First-principles data

Q: What does DFT-HSE06 give for N substituting for O in a stack of amorphous HfO$_2$ sandwiched between TiN(001) electrodes (distance to the outermost electrode plane 4.5 Å, interface 1, in am-HfO$_2$, coordination 3 Hf, sheet density 8.6×10¹³ cm⁻²) (remark: one site in one model; the defect moves or rebonds away from this site; includes a wider rearrangement of the stack; only its sign was checked against measurements)?
A: The change in n-type Schottky barrier height, ΔSBH_n (positive with rising EWF) is 0.32 eV.